Crystal & System & Theory & Remark & net W GPC at 100 °C [atoms/nm²] & net W GPC at 200 °C [atoms/nm²] & net W GPC at 300 °C [atoms/nm²] & net W GPC at 400 °C [atoms/nm²] \\
\hline
W growth on W(110) by thermal ALD, half-cycle A: WBr5, half-cycle B: Al(CH3)3 & doses: 10 Pa for 2 s then 100 Pa for 10 s, with 5 s purges & a mean-field microkinetic model on r2SCAN+rVV10//rev-vdW-DF2 (worse than guessing on published processes) & this model missed its lab check; saturation is unsure, as dense layers rebuild the surface; no growth of W, with solid C favoured; that may be false, as this functional puts deposition too far uphill & 0.00 & 0.00 & 0.00 & 0.00 \\